Simulation summary

O5STi (Pnma), 4.5 GPa by PBEsol0 → theoretical smallest direct gap 4.481 eV
CsOs2O6 (Fd-3m), at 9 GPa by DFT (r2SCAN) → unit-cell parameter a 9.969 angstrom, density 8.171 g/cm³, mean NN distance 2.016 angstrom, min. Os–1NN distance 1.884 angstrom, maximum distance from Os to its first-shell neighbors 1.884 angstrom, volume strain ε_V -5.272 %; vs expt.: CsOs2O6 (β-pyrochlore, Fd-3m) at ambient pressure: a = 10.149 Å